DFT results

[r2SCAN+U] Mo16GdO44 in P1, no. 1: magnetic moment = 0.13 μB/atom
[r2SCANh] CoAsO4 in I41md, no. 109: magnetic moment = 0.00 μB/atom
[r2SCAN meta-GGA] Be2SiO4 in I-42d, no. 122: magnetic moment = 0.00 μB/atom
[r2SCAN+U] Mg11V5O16 in Pm (remark: the magnetic order is undecided): magnetic moment = 0.00 μB/atom